Calculated properties

Crystal, Symmetry, System, Method, Calculated electronic band gap [eV]
MgVO3, Cmcm, "-3% uniaxial strain along [001], other dimensions held", HSE06, 4.10